Relaxed structures from a DFT study of these cases:
- Nb in place of one Ni atom 0.1 Å below the Ni/Si-terminated NiSi(010) surface; axes b < a < c
- Nb in place of one Ni atom 1.6 Å below the Ni/Si-terminated NiSi(010) surface; axes b < a < c
- Nb in place of one Ni atom 3.3 Å below the Ni/Si-terminated NiSi(010) surface; axes b < a < c
- Nb in place of one Ni atom 5.0 Å below the Ni/Si-terminated NiSi(010) surface; axes b < a < c

They can include metastable forms, forms that only their symmetry keeps from distorting, and reference structures, such as a clean host or a free molecule. Many lattices were held, and may come from another functional. Learned potentials proposed many of the starting structures, and made any amorphous part.

A slab (1 Nb, 27 Ni and 28 Si atoms), relaxed in rev-vdW-DF2 with the first 16 atoms held:
56
Lattice="7.6088 0 0 -0.6272 7.5829 0 0 0 23.6" pbc="T T F"
Ni 6.301 1.15 5.5
Ni 0.941 2.583 5.5
Si 3.208 2.787 5.5
Si 6.317 3.427 5.5
Ni 2.183 4.942 5.5
Ni 4.431 6.374 5.5
Si 6.699 6.578 5.5
Si 2.199 7.218 5.5
Si 4.782 0.365 7.181
Si 0.283 1.005 7.181
Ni 2.55 1.209 7.181
Ni 4.799 2.641 7.181
Si 0.664 4.156 7.181
Si 3.774 4.796 7.181
Ni 6.041 5 7.181
Ni 0.681 6.433 7.181
Si 3.197 2.785 8.841
Si 6.321 3.414 8.839
Si 6.691 6.586 8.837
Si 2.202 7.203 8.835
Ni 6.294 1.142 8.875
Ni 0.933 2.572 8.87
Ni 2.171 4.928 8.871
Ni 4.422 6.363 8.874
Si 4.761 0.371 10.519
Si 0.294 0.988 10.526
Ni 2.554 1.201 10.523
Ni 4.797 2.646 10.528
Si 0.646 4.151 10.534
Si 3.769 4.761 10.524
Ni 6.052 5.005 10.506
Ni 0.683 6.438 10.522
Ni 4.445 6.342 12.127
Ni 6.314 1.152 12.169
Ni 0.905 2.569 12.221
Si 3.162 2.765 12.203
Si 6.328 3.444 12.198
Ni 2.157 4.935 12.184
Si 6.73 6.615 12.225
Si 2.18 7.211 12.23
Si 4.78 0.306 13.759
Ni 4.795 2.616 13.772
Si 3.804 4.709 13.813
Ni 6.072 5.05 13.839
Ni 2.533 1.179 13.919
Si 0.661 4.207 13.896
Si 0.158 1.06 14.045
Ni 0.677 6.494 13.974
Ni 2.245 4.842 15.409
Ni 4.405 6.218 15.382
Ni 0.911 2.635 15.458
Si 3.309 2.751 15.648
Si 6.346 3.587 15.552
Si 6.605 6.711 15.558
Si 2.385 7.175 15.567
Nb 5.699 1.218 15.901

A slab (1 Nb, 27 Ni and 28 Si atoms), relaxed in rev-vdW-DF2 with the first 16 atoms held:
56
Lattice="7.6088 0 0 -0.6272 7.5829 0 0 0 23.6" pbc="T T F"
Ni 6.301 1.15 5.5
Ni 0.941 2.583 5.5
Si 3.208 2.787 5.5
Si 6.317 3.427 5.5
Ni 2.183 4.942 5.5
Ni 4.431 6.374 5.5
Si 6.699 6.578 5.5
Si 2.199 7.218 5.5
Si 4.782 0.365 7.181
Si 0.283 1.005 7.181
Ni 2.55 1.209 7.181
Ni 4.799 2.641 7.181
Si 0.664 4.156 7.181
Si 3.774 4.796 7.181
Ni 6.041 5 7.181
Ni 0.681 6.433 7.181
Si 6.316 3.407 8.836
Si 6.689 6.591 8.833
Si 2.207 7.206 8.835
Ni 6.289 1.137 8.867
Ni 0.931 2.566 8.876
Si 3.202 2.785 8.851
Ni 2.174 4.936 8.859
Ni 4.422 6.371 8.876
Si 0.261 0.969 10.541
Ni 2.549 1.188 10.517
Ni 4.807 2.651 10.541
Si 0.643 4.168 10.505
Si 3.776 4.782 10.52
Ni 6.051 5.008 10.498
Ni 0.673 6.441 10.522
Si 4.791 0.379 10.551
Ni 0.923 2.558 12.131
Si 3.159 2.816 12.152
Si 6.331 3.463 12.217
Ni 2.166 4.95 12.178
Ni 4.44 6.341 12.174
Si 6.693 6.547 12.246
Si 2.186 7.206 12.219
Ni 6.325 1.152 12.257
Ni 4.77 2.653 13.727
Si 4.757 0.348 13.808
Ni 2.561 1.221 13.826
Si 0.688 4.128 13.794
Si 3.777 4.749 13.896
Ni 0.65 6.428 13.906
Si 0.31 1.009 13.981
Ni 6.084 4.948 13.995
Ni 1.111 2.614 15.418
Ni 4.315 6.38 15.404
Ni 2.124 4.919 15.464
Si 2.248 7.258 15.508
Nb 6.07 1.683 15.614
Si 3.425 2.795 15.649
Si 6.534 6.755 15.569
Si -0.323 4.269 16.08

A slab (1 Nb, 27 Ni and 28 Si atoms), relaxed in rev-vdW-DF2 with the first 16 atoms held:
56
Lattice="7.6088 0 0 -0.6272 7.5829 0 0 0 23.6" pbc="T T F"
Ni 6.301 1.15 5.5
Ni 0.941 2.583 5.5
Si 3.208 2.787 5.5
Si 6.317 3.427 5.5
Ni 2.183 4.942 5.5
Ni 4.431 6.374 5.5
Si 6.699 6.578 5.5
Si 2.199 7.218 5.5
Si 4.782 0.365 7.181
Si 0.283 1.005 7.181
Ni 2.55 1.209 7.181
Ni 4.799 2.641 7.181
Si 0.664 4.156 7.181
Si 3.774 4.796 7.181
Ni 6.041 5 7.181
Ni 0.681 6.433 7.181
Si 3.188 2.786 8.829
Si 6.324 3.42 8.841
Si 6.702 6.588 8.849
Si 2.199 7.202 8.838
Ni 6.292 1.14 8.876
Ni 0.926 2.574 8.875
Ni 2.171 4.93 8.871
Ni 4.426 6.363 8.876
Si 4.732 0.359 10.522
Si 0.284 0.984 10.537
Ni 2.551 1.195 10.526
Ni 4.793 2.637 10.498
Si 0.651 4.179 10.534
Si 3.759 4.767 10.533
Ni 6.039 5.02 10.509
Ni 0.698 6.459 10.558
Si 6.342 3.414 12.146
Ni 6.263 1.125 12.155
Ni 0.932 2.587 12.164
Si 3.22 2.728 12.179
Ni 2.171 4.958 12.21
Ni 4.41 6.359 12.156
Si 6.695 6.597 12.219
Si 2.171 7.293 12.36
Ni 4.914 2.667 13.84
Si 3.812 4.692 13.775
Ni 6.081 4.989 13.803
Si 4.81 0.24 13.93
Si 0.114 1.092 13.929
Si 0.62 4.096 13.896
Ni 0.617 6.455 13.985
Nb 2.547 1.555 14.417
Ni 2.207 4.696 15.37
Ni 6.12 1.135 15.508
Ni 4.45 5.974 15.531
Ni 0.54 2.69 15.635
Si 6.581 6.689 15.556
Si 2.356 6.951 15.609
Si 6.131 3.675 15.786
Si 3.814 3.216 16.012

A slab (1 Nb, 27 Ni and 28 Si atoms), relaxed in rev-vdW-DF2 with the first 16 atoms held:
56
Lattice="7.6088 0 0 -0.6272 7.5829 0 0 0 23.6" pbc="T T F"
Ni 6.301 1.15 5.5
Ni 0.941 2.583 5.5
Si 3.208 2.787 5.5
Si 6.317 3.427 5.5
Ni 2.183 4.942 5.5
Ni 4.431 6.374 5.5
Si 6.699 6.578 5.5
Si 2.199 7.218 5.5
Si 4.782 0.365 7.181
Si 0.283 1.005 7.181
Ni 2.55 1.209 7.181
Ni 4.799 2.641 7.181
Si 0.664 4.156 7.181
Si 3.774 4.796 7.181
Ni 6.041 5 7.181
Ni 0.681 6.433 7.181
Si 3.2 2.786 8.837
Si 6.322 3.403 8.835
Si 2.2 7.2 8.836
Ni 6.294 1.138 8.887
Ni 0.935 2.578 8.862
Ni 2.167 4.928 8.874
Ni 4.424 6.36 8.868
Si 6.704 6.592 8.851
Si 4.732 0.357 10.515
Si 0.329 1.023 10.525
Ni 2.571 1.212 10.52
Ni 4.778 2.648 10.541
Si 3.747 4.74 10.527
Ni 6.029 4.997 10.472
Si 0.656 4.156 10.555
Ni 0.701 6.454 10.552
Ni 6.294 1.186 12.079
Ni 4.395 6.306 12.116
Si 6.62 6.592 12.12
Si 6.356 3.49 12.186
Ni 2.175 4.93 12.212
Ni 0.924 2.62 12.279
Si 3.179 2.692 12.276
Si 2.196 7.275 12.317
Si 4.888 0.341 13.715
Ni 0.547 6.511 13.741
Ni 4.905 2.687 13.772
Si 0.117 1.043 13.884
Si 3.783 4.708 13.9
Ni 6.059 5.04 13.909
Si 0.771 4.246 14.037
Nb 2.649 1.226 14.569
Ni 4.188 6.397 15.36
Ni 6.058 1.142 15.473
Ni 0.629 2.57 15.517
Si 6.619 6.702 15.573
Si 6.258 3.556 15.686
Ni 2.456 4.266 15.658
Si 1.8 6.45 15.742
Si 4.104 2.705 16.1

A slab (1 Nb, 27 Ni and 28 Si atoms), relaxed in rev-vdW-DF2 with the first 16 atoms held:
56
Lattice="7.6088 0 0 -0.6272 7.5829 0 0 0 23.6" pbc="T T F"
Ni 6.301 1.15 5.5
Ni 0.941 2.583 5.5
Si 3.208 2.787 5.5
Si 6.317 3.427 5.5
Ni 2.183 4.942 5.5
Ni 4.431 6.374 5.5
Si 6.699 6.578 5.5
Si 2.199 7.218 5.5
Si 4.782 0.365 7.181
Si 0.283 1.005 7.181
Ni 2.55 1.209 7.181
Ni 4.799 2.641 7.181
Si 0.664 4.156 7.181
Si 3.774 4.796 7.181
Ni 6.041 5 7.181
Ni 0.681 6.433 7.181
Si 3.19 2.786 8.832
Si 6.319 3.411 8.84
Si 6.697 6.583 8.847
Si 2.197 7.212 8.841
Ni 6.295 1.142 8.878
Ni 0.932 2.578 8.864
Ni 2.168 4.929 8.863
Ni 4.419 6.364 8.887
Si 4.722 0.394 10.493
Si 0.334 0.995 10.506
Ni 4.766 2.654 10.534
Si 0.642 4.156 10.546
Si 3.738 4.743 10.529
Ni 6.035 4.988 10.493
Ni 0.71 6.447 10.525
Ni 2.564 1.227 10.55
Ni 4.437 6.363 12.046
Ni 6.331 1.169 12.078
Si 6.3 3.408 12.184
Ni 2.131 4.963 12.196
Si 6.696 6.583 12.156
Ni 0.916 2.598 12.266
Si 3.159 2.706 12.312
Si 2.155 7.266 12.325
Si 4.934 0.384 13.675
Si 3.803 4.883 13.74
Ni 6.038 4.991 13.737
Ni 4.717 2.733 13.949
Ni 0.495 6.511 13.93
Si 0.177 1.057 13.955
Si 0.654 4.246 13.975
Nb 2.708 0.919 14.664
Ni 2.285 5.468 15.254
Ni 6.083 1.132 15.458
Ni 0.836 2.678 15.504
Si 6.319 6.586 15.476
Si 6.309 3.451 15.648
Si 3.108 3.289 15.768
Ni 4.675 4.987 15.923
Si 3.784 7.096 16.028

A slab (1 Nb, 27 Ni and 28 Si atoms), relaxed in rev-vdW-DF2 with the first 16 atoms held:
56
Lattice="7.6088 0 0 -0.6272 7.5829 0 0 0 23.6" pbc="T T F"
Ni 6.301 1.15 5.5
Ni 0.941 2.583 5.5
Si 3.208 2.787 5.5
Si 6.317 3.427 5.5
Ni 2.183 4.942 5.5
Ni 4.431 6.374 5.5
Si 6.699 6.578 5.5
Si 2.199 7.218 5.5
Si 4.782 0.365 7.181
Si 0.283 1.005 7.181
Ni 2.55 1.209 7.181
Ni 4.799 2.641 7.181
Si 0.664 4.156 7.181
Si 3.774 4.796 7.181
Ni 6.041 5 7.181
Ni 0.681 6.433 7.181
Ni 6.265 1.151 8.815
Si 6.333 3.437 8.844
Si 6.69 6.57 8.831
Si 2.227 7.187 8.827
Si 3.209 2.796 8.857
Ni 2.169 4.926 8.879
Ni 4.432 6.346 8.865
Ni 0.932 2.593 8.951
Si 0.216 0.906 10.416
Si 4.773 0.368 10.523
Ni 2.594 1.172 10.46
Ni 4.858 2.665 10.514
Si 3.791 4.795 10.536
Ni 6.046 5.041 10.539
Ni 0.681 6.443 10.543
Si 0.644 4.187 10.605
Ni 6.246 1.095 12.249
Ni 2.252 4.958 12.239
Ni 4.403 6.403 12.236
Nb 1.026 2.32 12.321
Si 3.424 2.797 12.264
Si 6.301 3.471 12.276
Si 6.703 6.586 12.269
Si 2.165 7.273 12.271
Si 0.654 4.27 13.922
Si 4.832 0.342 14.03
Ni 4.855 2.658 14.01
Si 3.796 4.828 13.984
Ni 6.04 5.07 13.981
Ni 0.652 6.495 14.007
Ni 2.632 1.123 14.095
Si 0.129 0.89 14.194
Ni 0.947 2.603 15.365
Ni 2.167 4.898 15.539
Si 3.181 2.849 15.578
Si 6.45 3.42 15.583
Ni 4.42 6.308 15.617
Ni 6.168 1.133 15.716
Si 2.317 7.133 15.669
Si 6.661 6.62 15.793

A slab (1 Nb, 27 Ni and 28 Si atoms), relaxed in rev-vdW-DF2 with the first 16 atoms held:
56
Lattice="7.6088 0 0 -0.6272 7.5829 0 0 0 23.6" pbc="T T F"
Ni 6.301 1.15 5.5
Ni 0.941 2.583 5.5
Si 3.208 2.787 5.5
Si 6.317 3.427 5.5
Ni 2.183 4.942 5.5
Ni 4.431 6.374 5.5
Si 6.699 6.578 5.5
Si 2.199 7.218 5.5
Si 4.782 0.365 7.181
Si 0.283 1.005 7.181
Ni 2.55 1.209 7.181
Ni 4.799 2.641 7.181
Si 0.664 4.156 7.181
Si 3.774 4.796 7.181
Ni 6.041 5 7.181
Ni 0.681 6.433 7.181
Si 3.237 2.878 8.735
Ni 0.88 2.597 8.819
Si 6.31 3.415 8.846
Ni 6.236 1.119 8.87
Ni 2.169 4.933 8.903
Ni 4.431 6.325 8.883
Si 6.685 6.558 8.851
Si 2.199 7.188 8.886
Si 4.783 0.312 10.595
Si 0.083 0.961 10.592
Nb 2.475 1.449 10.635
Ni 4.84 2.697 10.599
Si 0.675 4.093 10.605
Si 3.771 4.787 10.593
Ni 6.07 4.962 10.594
Ni 0.61 6.409 10.59
Ni 6.225 1.13 12.312
Ni 2.185 4.9 12.301
Ni 4.438 6.308 12.311
Si 6.683 6.547 12.328
Si 2.213 7.131 12.274
Ni 0.875 2.62 12.394
Si 6.291 3.433 12.367
Si 3.311 2.894 12.503
Ni 2.547 1.17 13.853
Si 4.788 0.368 14.02
Si 0.256 0.973 13.974
Si 0.645 4.183 14.031
Ni 0.663 6.438 14.008
Ni 4.838 2.655 14.127
Si 3.787 4.825 14.069
Ni 6.048 5.014 14.066
Ni 0.93 2.515 15.51
Ni 6.303 1.121 15.59
Si 3.143 2.796 15.648
Ni 2.153 4.916 15.575
Ni 4.396 6.39 15.601
Si 2.243 7.23 15.608
Si 6.442 3.405 15.703
Si 6.673 6.656 15.692
